1. monoclinic HfO₂, Ca-W pair (Ca_Hf–W_Hf), charge -1, spin 1/2, about C1 symmetry, nucleus: Hf with 7 O at 2.03 to 2.33 Å, 3.4 Å from the atom with the most spin: HSE (remark: hardly checked against measurements for such a metal; the isotropic part lacks core polarization) ¹⁷⁷Hf principal hyperfine coupling constant (smallest in magnitude) 5.53 MHz, intermediate-magnitude principal value of the ¹⁷⁷Hf hyperfine tensor 6.17 MHz, ¹⁷⁷Hf principal hyperfine coupling constant (largest in magnitude) 8.15 MHz